Crystal & Case & Theory & Remark & Result \\
\hline
gaseous ReH2 & name: rhenium dihydride & CCSD(T)//ωB97X-D3(BJ) & not checked against measurements & E(neutral) − E(anion) at the anion's equilibrium geometry 1.42 eV \\
gaseous ZrClI & name: chloroiodozirconium & B2GP-PLYP-D3(BJ)//ωB97X-D3(BJ) & not checked against measurements; a ground state's spin is unsure; probably a little low, as the bonds to iodine come out too short & E(neutral) − E(anion) at the anion's equilibrium geometry 1.54 eV \\
gaseous RhMe & name: methylrhodium & CCSD(T)//ωB97X-D3(BJ) & not checked against measurements; spin-contaminated & E(neutral) − E(anion) at the anion's equilibrium geometry 0.95 eV \\
gaseous CuCp(C2Me2) & name: (2-butyne)(cyclopentadienyl)copper & PBE0-D3(BJ)//ωB97X-D3(BJ) & not checked against measurements; the ion is at best metastable & E(neutral) − E(anion) at the anion's equilibrium geometry 2.11 eV \\
gaseous AlMe2(Me-amd) & name: (N,N'-dimethylacetamidinato)dimethylaluminium & ωB97M-V//ωB97X-D3(BJ) & not checked against measurements; the ion is at best metastable & E(neutral) − E(anion) at the anion's equilibrium geometry 0.42 eV \\
gaseous Si2H5Cl & name: chlorodisilane & B2GP-PLYP-D3(BJ)//ωB97X-D3(BJ) & not checked against measurements & E(neutral) − E(anion) at the anion's equilibrium geometry 1.65 eV \\
gaseous CrOBr3 & name: tribromooxochromium & CCSD(T)//ωB97X-D3(BJ) & not checked against measurements; a large triples correction; spin-contaminated & E(neutral) − E(anion) at the anion's equilibrium geometry 4.64 eV \\
gaseous BF(OH2) & name: aquafluoroboron & CCSD(T)//ωB97X-D3(BJ) & not checked against measurements & E(neutral) − E(anion) at the optimised anion geometry (weakly bound fragments) 1.22 eV \\
gaseous Rh(hfac) & name: (hexafluoroacetylacetonato)rhodium & ωB97M-V//ωB97X-D3(BJ) & not checked against measurements; spin-contaminated & E(neutral) − E(anion) at the anion's equilibrium geometry 1.84 eV \\
gaseous ZrO & name: zirconium monoxide & ωB97M-V//ωB97X-D3(BJ) & not checked against measurements; spin-contaminated & E(neutral) − E(anion) at the anion's equilibrium geometry 1.18 eV \\
gaseous ZrCl(OEt) & name: chloro(ethoxo)zirconium & ωB97M-V//ωB97X-D3(BJ) & not checked against measurements & E(neutral) − E(anion) at the anion's equilibrium geometry 1.17 eV \\
gaseous Fe(acac) & name: (acetylacetonato)iron & B2GP-PLYP-D3(BJ)//ωB97X-D3(BJ) & not checked against measurements & E(neutral) − E(anion) at the anion's equilibrium geometry 0.61 eV \\